Computed values

| Crystal | Space group | Case | Theory | E_g (HSE06) of the input bands (negative values indicate overlap) [eV] |
|---|---|---|---|---|
| TlCuHfSe3 | Cmcm | temperature: 600, bands: hse06, doping: 19 | r2SCAN's bands fitted to HSE06's (without spin-orbit coupling) | 1.25 |